Compound  System  Theory  Remark  Defect level (0/-1) measured from the valence band edge of monoclinic HfO2 [eV]
O vacancy with 2 Al in place of 2 Hf beside it near the interface of monoclinic HfO2(001) on amorphous SiO2  z = 0.7 Å into m-HfO2, with z = 0 at interface 1  r²SCAN  one site in one model; one charge is only metastable; the same calculation in HSE06 missed its lab check  4.91